Computed values

| Compound | Space group | Case | Theory | Remark | Result | experiment |
|---|---|---|---|---|---|---|
| monoclinic Pb3SnAu2Sr3 | Cm | - | SOGGA | - | volume 28.9 Å³/atom | - |
| orthorhombic GaInNAs | Pmc21 | (110) surface plane, 6.6 Å film | r2SCAN | - | ionization potential 5.39 eV | - |
| monoclinic In2PSb | P21/m | (010) surface plane, 11.0 Å film | r2SCAN | - | mean distance to the nearest neighbour 2.773 Å; distance between the film's outermost nuclei 8.919 Å; shortest distance between two atoms 2.617 Å | - |
| trigonal Ir2SrP2 | P32 | Ru_Ir center (site 1 of 2), 1 in 18 | PET-OMat-S (machine-learned potential) | - | substitution energy -0.05 eV | - |
| orthorhombic Zn2Mg6S3O2SeTe2 | Pmm2 | - | r2SCAN | - | mean distance from Mg to its nearest neighbour 2.113 Å | - |
| rhombohedral BaBiO3 | R-3 | Zn substituting for Bi (site 2 of 2), 1 in 6 | r2SCAN+rVV10 | - | substitution energy -0.17 eV | - |
| orthorhombic TaInO4 | Cmmm | (100) surface plane, 16.9 Å film | LDA | doubtful: it includes the strain energy of another functional's geometry | surface energy 2.41 J/m2 | - |
| monoclinic TaHfS3Se | Pm | two-dimensional (2D) nanosheet, 1 layer | HSEsol | doubtful | density of states within about 0.2 eV of the Fermi level 0.311 states/eV per atom | - |
| tetragonal TaCs3O4 | I-42m | (100) surface plane, 6.1 Å film | r2SCAN+D3(BJ)-ATM | - | electron affinity 0.50 eV | - |
| orthorhombic AlGa2Sr | Pnma | (110) surface plane, 9.1 Å film | HSE06 | - | work function 3.48 eV | - |
| tetragonal Cu2PS4 | I-42m | (101) surface plane, 13.8 Å film | r2SCAN | - | surface energy 0.28 J/m2 | - |
| monoclinic Ga2Zn2Au5 | C2/m | - | PBEsol | - | formation energy -0.16 eV/atom | - |
| rhombohedral Ga3In2AsSb4 | R3m | - | PBEsol | without LO-TO splitting | highest zone-center phonon 240 cm-1 | - |
| tetragonal Al3Zn | P4/mmm | (110) surface plane, 4.0 Å film | HISS | - | calculated band gap 0.00 eV | - |
| rhombohedral Sc2Se3 | R-3 | Hf_Sc center (site 3 of 3), 1 in 16 | r2SCAN | doubtful: the k-mesh, or the interpolation on it, may be too coarse | lattice constant a 6.672 Å; lattice constant c 19.14 Å; mean distance from the doped site to its 6 nearest neighbours 2.687 Å; change in volume per atom -0.326 % | - |
| hexagonal Co | P6/mmm | (0001) surface plane, 10.4 Å film | MEAM (force field) | - | surface energy 2.05 J/m2 | Co (phase not stated): mean surface energy = 1.95 J/m² (at melting point) |